DFT results

With HSE06-D3//r²SCAN+rVV10, we obtain for N2O adsorbed on Si(110), with one H on each top Si atom (coverage 0.80 per nm², intact) (remark: not checked against measurements; at best metastable, as a reacted form is lower in r2SCAN+rVV10) a binding energy to the surface (negative if bound) of -0.15 eV.

With ωB97M-V//r²SCAN+rVV10, we obtain for AlMe2Cl adsorbed on fluorinated monoclinic HfO2(-111), with 18.3 F per nm² (coverage 0.76 per nm², intact) (remark: not checked against measurements; counts from the monomer, though the vapour can be largely dimers; the surface is metastable, as it has a lower form; a bond of the surface opens) a binding energy to the surface (negative if bound) of -1.49 eV.

Calculations on HfCl₄ on clean amorphous Al₂O₃ (coverage 0.90 per nm², intact) with RPBE-D3//r²SCAN+rVV10 (remark: not checked against measurements; one small patch, and a learned potential made the glass; at best metastable, as a reacted form is lower in r2SCAN+rVV10) yield a binding energy to the surface (negative if bound) of -2.42 eV.

Calculations on CH₃CH₂CH₂CH₃ on the (101̄5) surface of ruthenium with RPBE//rev-vdW-DF2 (remark: the same calculation in rev-vdW-DF2 missed its lab check) yield a ΔE_ads (negative for stable adsorption) of 0.17 eV and a formation energy relative to CH₄(g) and H₂(g) of 2.56 eV.

Calculations on COS adsorbed on β-Si3N4(0001) with 6.0 NH2 and 6.0 NH per nm² (coverage 0.67 per nm², intact) with ωB97M-V//r²SCAN+rVV10 (remark: not checked against measurements) yield a binding energy to the surface (negative if bound) of -0.28 eV.

Calculations on atomic O adsorbed on amorphous SiO2 with 4.1 F per nm² (coverage 0.69 per nm²) with RPBE-D3//r²SCAN+rVV10 (remark: not checked against measurements; distant slab atoms move, so it may depend on the cell's size; one small patch, and a learned potential made the glass; the surface is metastable, as it has a lower form; a bond of the surface opens) yield a binding energy to the surface (negative if bound) of -1.62 eV and an adsorption energy E_ads, with ½ E(O₂) as the adsorbate reference of 1.28 eV.

Calculations on CO adsorbed on Al/Ni-terminated NiAl(110) precovered with 4.3 CO per nm² (0.94 nm² cell) with rev-vdW-DF2 (remark: this method missed its lab check on clean surfaces) yield a ΔE_ads (negative for stable adsorption) of -1.24 eV and a change in adsorption energy relative to the clean surface (positive = weaker binding) of 0.04 eV.

Calculations on SiCl₄ on the (001) face of fluorinated monoclinic ZrO₂ with 7.5 bridging F/nm² (coverage 0.93 per nm², intact) with r²SCAN+rVV10 in VASP (remark: not checked against measurements; at best metastable, as a reacted form is lower in r2SCAN+rVV10) yield a binding energy to the surface (negative if bound) of -0.56 eV.

With RPBE//rev-vdW-DF2, we obtain for CH3CH(CH3)CH3 adsorbed on Al-terminated RuAl(100) (remark: the same calculation in rev-vdW-DF2 missed its lab check) a ΔE_ads (negative for stable adsorption) of 0.13 eV and a formation energy relative to CH₄(g) and H₂(g) of 2.50 eV.

Calculations on TiCl₄ adsorption on clean Ia-3 Y₂O₃(111) (coverage 0.52 per nm², intact) with r²SCAN+rVV10 (remark: not checked against measurements; at best metastable, as a reacted form is lower in r2SCAN+rVV10) yield a binding energy to the surface (negative if bound) of -3.70 eV.

Calculations on CH₂F₂ adsorbed on the hydrogen-terminated Si₀.₅Ge₀.₅(100) surface with a (2×1) dimer reconstruction and a single H on each dimer atom (coverage 0.82 per nm², intact) with r²SCAN+rVV10 (remark: not checked against measurements; one random arrangement of the alloy) yield a binding energy to the surface (negative if bound) of -0.22 eV.

Calculations on chd adsorbed on N/Ti-terminated TiN(100) (chd: 1,3-cyclohexadiene) with optB88-vdW//rev-vdW-DF2 (remark: the same calculation in rev-vdW-DF2 missed its lab check) yield a ΔE_ads (negative for stable adsorption) of -0.93 eV and a formation energy relative to CH₄(g) and H₂(g) of 5.58 eV.

With r²SCAN+rVV10, we obtain for atomic F adsorbed on 4H-SiC(000-1), with one H on each top C atom (coverage 1.02 per nm²) (remark: not checked against measurements; a bond of the surface opens) a binding energy to the surface (negative if bound) of -2.95 eV and an adsorption energy E_ads, with ½ E(F₂) as the adsorbate reference of -2.09 eV.

Calculations on adsorbed CH₄ on clean anatase-TiO₂(101) (coverage 0.86 per nm², intact) with rev-vdW-DF2//r²SCAN+rVV10 yield a binding energy to the surface (negative if bound) of -0.19 eV.

With ωB97M-V//r²SCAN+rVV10, we obtain for SiMe3(NMe2) adsorbed on bare rutile SnO2(110) (coverage 0.78 per nm², intact) (remark: not checked against measurements; depends on the slab's thickness; at best metastable, as a reacted form is lower in r2SCAN+rVV10) a binding energy to the surface (negative if bound) of -1.95 eV.

Calculations on Ir(111) with adsorbed CO and no other surface species or termination layer (coverage 0.98 per nm², intact) with RPBE (remark: the same calculation in r2SCAN+rVV10 missed its lab check) yield a binding energy to the surface (negative if bound) of -1.74 eV.

Calculations on MoOI4 adsorbed on Si-terminated hexagonal MoSi2(10-11) with rev-vdW-DF2 (remark: this method missed its lab check) yield a ΔE_ads (negative for stable adsorption) of -3.99 eV and a formation energy relative to Mo(s), HI(g), H₂O(g) and H₂(g) of -4.96 eV.

With r²SCAN+rVV10, we obtain for EtSH adsorbed on bare Ge(100), with buckled dimers (p(2×2)) (coverage 0.78 per nm², intact) (remark: this method missed its lab check) a binding energy to the surface (negative if bound) of -1.19 eV.

With rev-vdW-DF2, we obtain for HCl adsorbed on Mo(110) with an N precoverage of 8.0 nm⁻² (1.12 nm² cell) (remark: this method missed its lab check on clean surfaces; an adsorbed state may be short-lived) a ΔE_ads (negative for stable adsorption) of -0.31 eV.

Calculations on HCOOH adsorbed on Rh(111) precovered with 6.0 Cl per nm² (1.01 nm² cell) with RPBE//rev-vdW-DF2 (remark: the same calculation in rev-vdW-DF2 missed its lab check on clean surfaces) yield a ΔE_ads (negative for stable adsorption) of 0.12 eV.